DFT results

According to rev-vdW-DF2, the transition state for diffusion of B into the Al-terminated θ-CuAl2(001) surface (1.4 B atoms/nm², between its most stable site on the surface and that up to 2.15 Å deep) (remark: the highest saddle may be that of a move along the surface) has a largest displacement of a host atom of 0.69 Å and a strain energy of the host lattice of 0.53 eV. At the rev-vdW-DF2 level, atomic O on the Si/Ti-terminated C54-TiSi2(131) surface (axes a < b < c, the most weakly bound atom of an adsorbed layer of 9.5 O atoms/nm² (7 per cell), with the others left on the surface, most stable site) shows a largest displacement of a host atom (in the cell, from all its O atoms together) of 0.91 Å and a strain energy of the host lattice (in the cell, from all its O atoms together) of 1.84 eV. At the rev-vdW-DF2 level, surface-bound atomic fluorine on copper (110) (1.8 F atoms/nm², most stable site) (remark: has an imaginary mode, so a lower structure may lie near) shows a largest displacement of a host atom of 0.12 Å and a strain energy of the host lattice of 0.07 eV. At the rev-vdW-DF2 level, the transition state for Cl penetration into the Si-terminated PtSi(011) surface (axes b < a < c, 1.3 Cl atoms/nm², between its most stable site on the surface and that 2.37 to 4.73 Å deep) (remark: the saddle leads to a state with a displaced host atom) shows a largest displacement of a host atom of 1.89 Å and a strain energy of the host lattice of 5.34 eV. At the rev-vdW-DF2 level, subsurface interstitial C under the Mo(111) surface (1.9 C atoms/nm², most stable site up to 2.15 Å deep) shows a largest displacement of a host atom of 0.87 Å and a strain energy of the host lattice of 1.78 eV. At the rev-vdW-DF2 level, the transition state for diffusion of B into the Rh(110) surface (1.6 B atoms/nm², between its most stable site up to 2.15 Å deep and that 2.15 to 4.3 Å deep) shows a largest displacement of a host atom of 0.84 Å and a strain energy of the host lattice of 2.40 eV. At the rev-vdW-DF2 level, surface-bound atomic hydrogen on ruthenium (10-11) (the most weakly bound atom of an adsorbed layer of 10.6 H atoms/nm² (7 per cell), with the others left on the surface, most stable site) shows a largest displacement of a host atom (in the cell, from all its H atoms together) of 0.04 Å and a strain energy of the host lattice (in the cell, from all its H atoms together) of 0.08 eV. According to rev-vdW-DF2, carbon interstitial in the subsurface region of Ti(0001) (1.9 C atoms/nm², most stable site 2.15 to 4.3 Å deep) (remark: magnetic, but relaxed without spin) has a largest displacement of a host atom of 0.12 Å and a strain energy of the host lattice of 0.11 eV. According to rev-vdW-DF2, the transition state for F penetration into the Al-terminated Al<sub>3</sub>Ti(110) surface (1.4 F atoms/nm², between its most stable site up to 2.15 Å deep and that 2.15 to 5 Å deep) has a largest displacement of a host atom of 0.78 Å and a strain energy of the host lattice of 0.81 eV. According to rev-vdW-DF2, the transition state for diffusion of C into the Si-terminated MnP-type RhSi(011) surface (axes b < a < c, 1.3 C atoms/nm², between its most stable site on the surface and that up to 2.15 Å deep) has a largest displacement of a host atom of 0.90 Å and a strain energy of the host lattice of 2.21 eV. At the rev-vdW-DF2 level, atomic F on the Ir(211) stepped surface (the most weakly bound atom of an adsorbed layer of 5.5 F atoms/nm² (4 per cell), with the others left on the surface, most stable site) shows a largest displacement of a host atom (in the cell, from all its F atoms together) of 0.06 Å and a strain energy of the host lattice (in the cell, from all its F atoms together) of 0.12 eV. According to rev-vdW-DF2, subsurface interstitial P under the Si-terminated IrSi(011) surface (axes b < a < c, 1.3 P atoms/nm², most stable site up to 2.15 Å deep) (remark: a host atom moved far off its site; metastable, as a structure with a displaced host atom lies over 1 eV lower) has a largest displacement of a host atom of 1.43 Å and a strain energy of the host lattice of 3.48 eV. At the rev-vdW-DF2 level, an interstitial O atom beneath the ZrSi<sub>2</sub>(021) surface with Si termination (axes c < a < b, the most weakly bound atom of an adsorbed layer of 4.9 O atoms/nm² (3 per cell), with the others left on the surface, most stable site up to 2.58 Å deep) shows a largest displacement of a host atom (in the cell, from all its O atoms together) of 0.50 Å and a strain energy of the host lattice (in the cell, from all its O atoms together) of 1.46 eV.